DFT results

Zr2Os3Zn (P6_3/mmc) / DFT (r2SCAN) / formation energy -0.33 eV/atom
V2SiSe5 (P-1) / r²SCAN+rVV10 (remark: the magnetic order is undecided) / largest atomic moment 2.07 μB / magnetisation 0.25 T / size of the spin polarisation at Fermi level 100 % / lead of parallel spins over the best other order 0.0 meV per magnetic atom
SnOS (I4/m) / r²SCAN+rVV10 / formation energy -1.16 eV/atom
Sc2PtAl (P4/mmm) / DFT (r2SCAN) / volume 18.4 Å³/atom